At the r²SCAN level, beta-Si₃N₄ shows a specific heat capacity at 300 K of 0.656 J g⁻¹ K⁻¹.
According to r²SCAN, tetragonal PtS has a specific heat capacity at 300 K of 0.191 J g⁻¹ K⁻¹.